Compound  Space group  Case  Functional  Remark  Result
(111)-oriented Nb2Ru6B surface  Fm-3m, No. 225  18.2 Å film  HSE12  -  near-Fermi-level density of states (DOS, window half-width ≈ 0.2 eV) 0.276 states/eV per atom
La4PbGeI4  C2/m, No. 12  -  rev-vdW-DF2  -  ΔH_mix relative to La2PbI2 (R-3m) and La2GeI2 (R-3m) 7.509 meV/atom; G_VRH 12.68 GPa; Young's modulus (Voigt–Reuss–Hill average) 32.04 GPa; Γ-point frequency of the computational cell's topmost phonon branch 157.7 1/cm; Poisson's ratio (Hill) 0.264
Sr3HfV2O9  P-3m1, No. 164  Fe_V, 1 in 4  DFT (r2SCAN)  doubtful  substitution energy E_sub 3.3 eV
(11-20)-oriented Sc4SnC2Se surface  P-6m2, No. 187  5.1 Å film  DFT (PBEsol)  -  surface energy 1.7 J/m^2
HfTa2NbN4  P3m1, No. 156  neutral v_Ta (site 2 of 2), 32-atom cell, from the pure elements  r2SCAN+rVV10  doubtful: it includes the strain energy of another functional's geometry  energy of formation 2.3 eV
As5P3  P1, No. 1  -  DFT (LDA)  doubtful: it relaxed to a cell whose proportions differ from the given one's by over 8%  calculated bandgap energy 0.0 eV
CsKO8Cl2  R-3m, No. 166  -  DFT (r2SCAN)  -  K_0 17 GPa
Y4Ga2Sn3Ge  Cm, No. 8  -  DFT (PBEsol)  -  near-Fermi-level density of states (DOS, window half-width ≈ 0.4 eV) 0.509 states/eV per atom; G_VRH 33.67 GPa; Young's modulus (Voigt–Reuss–Hill average) 87.40 GPa; Γ-point frequency of the computational cell's topmost phonon branch 205.6 1/cm; ΔH_mix relative to Y2GaGe2 (Immm) and Y2GaSn2 (Immm) 17.81 meV/atom; Poisson's ratio (Hill) 0.298
Ta2TiMo5  Fmmm, No. 69  -  hybrid DFT (HSE06)  -  calculated bandgap energy 0.0 eV
(110)-oriented CrFe2Al surface  P4/mmm, No. 123  5.9 Å film  rev-vdW-DF2  -  calculated bandgap energy 0.0 eV
(10-10)-oriented dititanium nitride surface  P-31m, No. 162  11.8 Å film  BEEF-vdW  -  calculated bandgap energy 0.0 eV
(100)-oriented Co2Ni3Al2 surface  C2/m, No. 12  11.2 Å film  hybrid DFT (HSE06)  -  near-Fermi-level density of states (DOS, window half-width ≈ 0.2 eV) 0.222 states/eV per atom; degree of spin polarisation around E_F -13.43 %